DFT results

orthorhombic B₂PN (Amm2, orthorhombic) was studied in r2SCAN+rVV10, where its lowest photon energy hν with α ≥ 10 μm⁻¹ equals 2.085 eV, its reflectance R at λ = 589 nm equals 30.29 %, its refractive index at 589 nm equals 3.372, its imaginary refractive index (589 nm) equals 0.484, its refractive index at 193 nm equals 2.184 and its imaginary refractive index (193 nm) equals 0.608.
Within DFT-HSE06, rhombohedral Ag₂MnSeO₆ (R3, rhombohedral) (using the Ag₂MnTeO₆ cell parameters) is found to have a lowest photon energy hν with α ≥ 10 μm⁻¹ of 2.732 eV, a reflectance R at λ = 589 nm of 21.01 %, a refractive index at 589 nm of 2.692, an imaginary refractive index (589 nm) of 0.031, a refractive index at 193 nm of 1.766 and an imaginary refractive index (193 nm) of 0.957.
trigonal YGeTaO₆ (P312, trigonal) was studied in DFT-r2SCAN, where its lowest photon energy hν with α ≥ 10 μm⁻¹ equals 4.693 eV, its reflectance R at λ = 589 nm equals 12.58 %, its refractive index at 589 nm equals 2.099, its imaginary refractive index (589 nm) equals 0.000, its refractive index at 193 nm equals 2.051 and its imaginary refractive index (193 nm) equals 0.753.
Within DFT-r2SCAN, tetragonal FeSbO₄ (I4₁md, tetragonal) (remark: doubtful: a missing or small moment may come from starting with too little spin, or none) is found to have a lowest photon energy hν with α ≥ 10 μm⁻¹ of 1.088 eV, a reflectance R at λ = 589 nm of 11.31 %, a refractive index at 589 nm of 1.790, an imaginary refractive index (589 nm) of 0.538, a refractive index at 193 nm of 1.653 and an imaginary refractive index (193 nm) of 0.949.
cubic perovskite PbSnO3 (Pm-3m) was studied in evGW0@r2SCAN, where its lowest photon energy hν with α ≥ 10 μm⁻¹ equals 4.770 eV, its reflectance R at λ = 589 nm equals 15.20 %, its refractive index at 589 nm equals 2.278, its imaginary refractive index (589 nm) equals 0.000, its refractive index at 193 nm equals 2.098 and its imaginary refractive index (193 nm) equals 1.609.
Within TPSS, Mg3TeSe2 (Immm) is found to have a lowest photon energy hν with α ≥ 10 μm⁻¹ of 3.281 eV, a reflectance R at λ = 589 nm of 25.01 %, a refractive index at 589 nm of 3.001, an imaginary refractive index (589 nm) of 0.015, a refractive index at 193 nm of 2.181 and an imaginary refractive index (193 nm) of 2.552.
Within DFT-r2SCAN, tetragonal HfTa₂WO₁₀ (P4, tetragonal) (under 10 GPa) is found to have a lowest photon energy hν with α ≥ 10 μm⁻¹ of 4.092 eV, a reflectance R at λ = 589 nm of 16.16 %, a refractive index at 589 nm of 2.344, an imaginary refractive index (589 nm) of 0.000 and a refractive index at 193 nm of 2.590.
orthorhombic GaSeCl (Pmmn, orthorhombic) was studied in rev-vdW-DF2, where its lowest photon energy hν with α ≥ 10 μm⁻¹ equals 2.172 eV, its reflectance R at λ = 589 nm equals 30.96 %, its refractive index at 589 nm equals 3.453, its imaginary refractive index (589 nm) equals 0.422, its refractive index at 193 nm equals 2.013 and its imaginary refractive index (193 nm) equals 1.595.
Within DFT-HSE06, tetragonal Ga₄P₃Sb (I-42m, tetragonal) is found to have a lowest photon energy hν with α ≥ 10 μm⁻¹ of 2.863 eV, a refractive index at 193 nm of 1.740 and an imaginary refractive index (193 nm) of 2.879.
monoclinic As₄Se₂S₃ (C2/c, monoclinic) (-1.2% [100] uniaxial strain) was studied in HSE06+D3(BJ), where its lowest photon energy hν with α ≥ 10 μm⁻¹ equals 2.198 eV, its reflectance R at λ = 589 nm equals 32.90 %, its refractive index at 589 nm equals 3.671, its refractive index at 193 nm equals 2.068 and its imaginary refractive index (193 nm) equals 1.856.
rhombohedral Cd₃ZnS₄ (R-3m, rhombohedral) was studied in DFT-r2SCAN, where its lowest photon energy hν with α ≥ 10 μm⁻¹ equals 2.912 eV, its reflectance R at λ = 589 nm equals 26.81 %, its refractive index at 589 nm equals 3.147, its imaginary refractive index (589 nm) equals 0.031, its refractive index at 193 nm equals 1.673 and its imaginary refractive index (193 nm) equals 1.939.
rhombohedral AgAlS₂ (R3m, rhombohedral) was studied in SCAN, where its lowest photon energy hν with α ≥ 10 μm⁻¹ equals 3.190 eV, its reflectance R at λ = 589 nm equals 23.43 %, its refractive index at 589 nm equals 2.876, its imaginary refractive index (589 nm) equals 0.002, its refractive index at 193 nm equals 2.830 and its imaginary refractive index (193 nm) equals 1.857. Experiment gives AgAlS2 (chalcopyrite, I-42d) a refractive index of 2.3.
Within rev-vdW-DF2, skippenite (Bi₂Se₂Te) (+1.2% [0001] uniaxial strain) is found to have a lowest photon energy hν with α ≥ 10 μm⁻¹ of 1.144 eV, a reflectance R at λ = 589 nm of 66.82 %, a refractive index at 589 nm of 5.301, an imaginary refractive index (589 nm) of 4.919, a refractive index at 193 nm of 1.111 and an imaginary refractive index (193 nm) of 1.108.
Within OFR2, rhombohedral CaFeAs₂O₆ (R3, rhombohedral) is found to have a lowest photon energy hν with α ≥ 10 μm⁻¹ of 1.473 eV, a reflectance R at λ = 589 nm of 17.88 %, a refractive index at 589 nm of 2.018, an imaginary refractive index (589 nm) of 0.849, a refractive index at 193 nm of 1.596 and an imaginary refractive index (193 nm) of 0.799.
Within DFT-HSE06, rhombohedral Cd₂Pb₃S₃Se₂ (R-3m, rhombohedral) is found to have a lowest photon energy hν with α ≥ 10 μm⁻¹ of 2.204 eV, a reflectance R at λ = 589 nm of 40.41 %, a refractive index at 589 nm of 4.476, an imaginary refractive index (589 nm) of 0.244, a refractive index at 193 nm of 1.059 and an imaginary refractive index (193 nm) of 1.745.
tetragonal In₄Al₂Sb₃As₃ (P-4m2, tetragonal) (+2.4% biaxial strain in (001), no Poisson relaxation) was studied in M08-HX, where its lowest photon energy hν with α ≥ 10 μm⁻¹ equals 3.223 eV, its reflectance R at λ = 589 nm equals 24.44 %, its refractive index at 589 nm equals 2.955, its refractive index at 193 nm equals 3.257 and its imaginary refractive index (193 nm) equals 3.196.
cubic SiCl₄ (I-43m, cubic) was studied in M06-2X, where its lowest photon energy hν with α ≥ 10 μm⁻¹ equals 10.87 eV, its reflectance R at λ = 589 nm equals 3.770 %, its refractive index at 589 nm equals 1.482, its imaginary refractive index (589 nm) equals 0.000, its refractive index at 193 nm equals 1.564 and its imaginary refractive index (193 nm) equals 0.000.
tetragonal PbGeP₂ (I-42d, tetragonal) was studied in LAK, where its lowest photon energy hν with α ≥ 10 μm⁻¹ equals 1.481 eV, its reflectance R at λ = 589 nm equals 48.19 %, its refractive index at 589 nm equals 4.774, its imaginary refractive index (589 nm) equals 1.876, its refractive index at 193 nm equals 1.000 and its imaginary refractive index (193 nm) equals 2.215.
CaNbVO6 (Cm) (+3% shear strain between [010] and [100]) was studied in DFT-HSE06, where its lowest photon energy hν with α ≥ 10 μm⁻¹ equals 4.191 eV, its reflectance R at λ = 589 nm equals 13.73 %, its refractive index at 589 nm equals 2.177, its imaginary refractive index (589 nm) equals 0.000, its refractive index at 193 nm equals 2.623 and its imaginary refractive index (193 nm) equals 0.784.
monoclinic CuNbO₃ (P2₁/c, monoclinic) was studied in evGW@r2SCAN, where its lowest photon energy hν with α ≥ 10 μm⁻¹ equals 2.077 eV, its reflectance R at λ = 589 nm equals 30.86 %, its refractive index at 589 nm equals 3.418, its imaginary refractive index (589 nm) equals 0.506, its refractive index at 193 nm equals 2.536 and its imaginary refractive index (193 nm) equals 1.263.
orthorhombic Ga₂AlN₂P (Imm2, orthorhombic) (-0.5% (010) biaxial strain) was studied in B1WC, where its lowest photon energy hν with α ≥ 10 μm⁻¹ equals 3.909 eV, its reflectance R at λ = 589 nm equals 20.36 %, its refractive index at 589 nm equals 2.644, its imaginary refractive index (589 nm) equals 0.020, its refractive index at 193 nm equals 2.981 and its imaginary refractive index (193 nm) equals 1.897.
Within rSCAN, tetragonal Ba₂OTe (P4/nmm, tetragonal) (-1% (001) biaxial strain) is found to have a lowest photon energy hν with α ≥ 10 μm⁻¹ of 3.216 eV, a reflectance R at λ = 589 nm of 18.07 %, a refractive index at 589 nm of 2.479, an imaginary refractive index (589 nm) of 0.002, a refractive index at 193 nm of 1.957 and an imaginary refractive index (193 nm) of 1.613.
wurtzite GaAs (applied [0001]–[1-100] shear of +1.8%) was studied in DFT-r2SCAN, where its lowest photon energy hν with α ≥ 10 μm⁻¹ equals 2.380 eV, its reflectance R at λ = 589 nm equals 34.75 %, its refractive index at 589 nm equals 3.856, its imaginary refractive index (589 nm) equals 0.243, its refractive index at 193 nm equals 1.365 and its imaginary refractive index (193 nm) equals 2.845. When unstrained GaAs (F-43m) is measured, the refractive index is 3.3 (298 K).
Within rev-vdW-DF2, α-SnSe (Pnma, orthorhombic) (applied [100]–[010] shear of +2.4%) is found to have a lowest photon energy hν with α ≥ 10 μm⁻¹ of 1.265 eV, a reflectance R at λ = 589 nm of 53.00 %, a refractive index at 589 nm of 4.929, an imaginary refractive index (589 nm) of 2.607, a refractive index at 193 nm of 0.915 and an imaginary refractive index (193 nm) of 1.845. In the lab, unstrained SnSe (Pnma) shows a refractive index of 3.8 (at 589 nm).